When H-free amorphous silicon oxycarbide (9% C) with one extra Ga atom (most stable site in each amorphous cell, cell-averaged) is calculated with DD-PBE0 on r²SCAN geometries (remark: not checked against measurements; the glass is a bond-switching model; charge or spin leaves the guest in some cells), the E(+3/+2) - E_VBM is 1.64 eV and the E(+2/+1) - E_VBM is 1.97 eV.

We ran r²SCAN+rVV10 on Si_Hf defect in a free-standing 1T-HfS₂ monolayer (remark: the carrier is lower when delocalised; one charge is never the lowest in HSE06 (negative U); such values missed their lab check) and found that its E(+2/+1) - E_VBM is 0.03 eV, its E_CBM - E(+2/+1) is 1.60 eV, its ε(+2/+1) vs. vacuum is -6.68 eV, its E(+1/0) - E_VBM is -0.44 eV, its donor ionization energy (+1/0) is 2.07 eV and its ε(+1/0) vs. vacuum is -7.15 eV.

When a substitutional Bi impurity in cubic diamond (C) is calculated with DFT-HSE06 (remark: spin-orbit coupling matters here, and is left out; not converged with the cell's size; a charge may not be stable; the host's gap may be too narrow; this method missed its lab check), the acceptor ionization energy (0/-1) is 5.29 eV and the E_CBM - E(0/-1) is 0.01 eV.

When an additional zinc atom in the amorphous Al₂SiO₅ matrix (most stable site in each amorphous cell, cell-averaged) is calculated with HSE06 on r²SCAN geometries (remark: not checked against measurements; a learned potential made the glass), the E(+2/0) - E_VBM is 3.67 eV.

We ran DD-r²SCAN on a complex of O substituting for C and O substituting for C in 4H-SiC (lowest formation energy configuration for each q) (remark: not checked against measurements) and found that its acceptor ionization energy (0/-1) is 3.18 eV, its pressure coefficient of the energy separation from the VBM up to the (0/-1) level is -1 meV/GPa and its d[EC − ε(0/-1)]/dP is 4 meV/GPa.

We ran G0W0 from r²SCAN + r²SCAN+rVV10 relaxation energies on C substituting for Se in cristobalite-like GeSe₂ (space group I-42d, #122) (remark: not converged with the cell's size; not checked against measurements) and found that its acceptor ionization energy (0/-1) is 0.96 eV and its E(-1/-2) - E_VBM is 1.69 eV.

When a complex of a N vacancy defect and a Si vacancy defect in beta-Si₃N₄ (space group P6₃/m, #176) (N site type: 3 × Si at mean 1.73 Å, spin polarization 0 μB at q = -1 and 1 μB at q = -2, metastable minimum used for q = -1) is calculated with DFT-r2SCAN (remark: a lower electronic state was found; one charge is never the lowest (negative U); this method missed its lab check), the E(-1/-2) - E_VBM is 0.66 eV and the E_CBM - E(-1/-2) is 4.33 eV.

We ran r²SCAN with HSE06 band edges on C substituting for O in polar orthorhombic ZrO₂ (4a site, nearest neighbours 3 Zr + 1 O, d_avg = 2.23 Å) (remark: the host's gap may be too narrow) and found that its E(+4/+3) - E_VBM is 2.28 eV, its E_CBM - E(+4/+3) is 3.22 eV, its E(+1/-1) - E_VBM is 2.96 eV, its E_CBM - E(+1/-1) is 2.54 eV, its E(-1/-2) - E_VBM is 3.26 eV and its E_CBM - E(-1/-2) is 2.24 eV.

We ran DFT-HSE06 on a complex of Si substituting for La and an O interstitial in A-La₂O₃ (lowest formation energy configuration for each q) (remark: the pair may not be bound; not checked against measurements) and found that its E(+1/-1) - E_VBM is 1.65 eV, its pressure coefficient of the energy separation from the VBM up to the (+1/-1) level is -7 meV/GPa and its d[EC − ε(+1/-1)]/dP is 12 meV/GPa.

We ran DFT-HSE06 on the N-for-O substitution in amorphous In-Zn oxide with 2 In to every 1 Zn (at the oxygen site bound to zinc at 2.07 and 2.10 Å and to indium at 2.17 and 2.32 Å prior to defect formation) (remark: a learned potential made the glass; not checked against measurements, and a related check on crystals missed; one site in one model) and found that its E(+1/-1) - E_VBM is 1.52 eV.

When a substitutional Te impurity in Si (lowest formation energy configuration for each q) is calculated with DFT-HSE06, the E(+1/0) - E_VBM is 1.01 eV, the pressure coefficient of the energy separation from the VBM up to the (+1/0) level is -11 meV/GPa and the d[EC − ε(+1/0)]/dP is -6 meV/GPa. In experiments on Si (Fd-3m), the defect level below the conduction band is 202 meV (for Te, donor, thermal ionisation energy).

When Se substituting for O in sapphire (Al₂O₃) (net spin 1 μB at charge +3 and 0 μB at charge +2, in a metastable form at charge +3 and +2) is calculated with DD-r²SCAN (remark: one charge is never the lowest (negative U)), the E(+3/+2) - E_VBM is 3.58 eV and the E_CBM - E(+3/+2) is 6.56 eV.